First-principles data

crystal; space group; theory; result
triclinic C16H16N4O; P-1; r²SCAN+rVV10; "nearest-neighbour bond length d(H–N) 1.03 angstrom; nearest-neighbour bond length d(C–H) 1.08 angstrom; nearest-neighbour bond length d(C–O) 1.25 angstrom; nearest-neighbour bond length d(C–N) 1.29 angstrom"
rhombohedral Ca2Pt3Sn; R-3m; r²SCAN; "nearest-neighbour bond length d(Pt–Sn) 2.70 angstrom; nearest-neighbour bond length d(Ca–Pt) 3.16 angstrom"
tetragonal CuNiSi2Sr; I-4m2; r²SCAN; "nearest-neighbour bond length d(Cu–Si) 2.37 angstrom; nearest-neighbour bond length d(Ni–Si) 2.37 angstrom; nearest-neighbour bond length d(Sr–Si) 3.20 angstrom"
monoclinic F7MoNa3; Cm; r²SCAN+U; "nearest-neighbour bond length d(Mo–F) 1.99 angstrom; nearest-neighbour bond length d(Na–F) 2.22 angstrom"
rhombohedral Ba2Ca3Sr6; R-3m; r²SCAN; "nearest-neighbour bond length d(Sr–Ca) 4.13 angstrom; nearest-neighbour Ba–Ba distance 4.26 angstrom; nearest-neighbour Sr–Sr distance 4.26 angstrom"
monoclinic lithium manganese hydroxysulfate; P21/c; r²SCAN+U; "nearest-neighbour bond length d(H–O) 0.97 angstrom; nearest-neighbour bond length d(S–O) 1.47 angstrom; nearest-neighbour bond length d(Li–O) 1.95 angstrom; nearest-neighbour bond length d(Mn–O) 2.13 angstrom"
tetragonal LaNa5O16W4; I41/a; r²SCAN; "nearest-neighbour bond length d(W–O) 1.76 angstrom; nearest-neighbour bond length d(Na–O) 2.28 angstrom; nearest-neighbour bond length d(La–O) 2.49 angstrom"
tetragonal Au4Ga3La; P4/mmm; r²SCAN; "nearest-neighbour Ga–Ga distance 2.50 angstrom; nearest-neighbour bond length d(Au–Ga) 2.58 angstrom; nearest-neighbour bond length d(La–Au) 3.38 angstrom"
hexagonal Ga3Sc5Zn; P63/mcm; r²SCAN; "nearest-neighbour bond length d(Sc–Zn) 2.78 angstrom; nearest-neighbour bond length d(Sc–Ga) 2.79 angstrom"
orthorhombic In2IrSn; Cmcm; r²SCAN; "nearest-neighbour bond length d(Ir–Sn) 2.77 angstrom; nearest-neighbour bond length d(Ir–In) 2.80 angstrom"
hexagonal BaGa9Ni2; P6/mmm; r²SCAN; "nearest-neighbour bond length d(Ni–Ga) 2.28 angstrom; nearest-neighbour bond length d(Ba–Ga) 3.51 angstrom"
A-site-ordered perovskite BiCr4Cu3O12; -; r²SCAN+U; "nearest-neighbour bond length d(Cu–O) 1.87 angstrom; nearest-neighbour bond length d(Cr–O) 1.96 angstrom; nearest-neighbour bond length d(Bi–O) 2.59 angstrom"